unsupported (110) nanosheet comprising 8 cationic layers of orthorhombic Pca21-ZrO$_{2}$, polar axis c, with 3 NH3 taken up on each face per 37 Å² cell
functional: r²SCAN+rVV10
remark: not checked against measurements
surface stress along the cell's 5.08 Å edge (positive if tensile): -1.74 N/m
surface stress perpendicular to the cell's 5.08 Å edge (positive if tensile): 0.65 N/m
magnitude of the shear surface stress along the cell's 5.08 Å edge: 0.00 N/m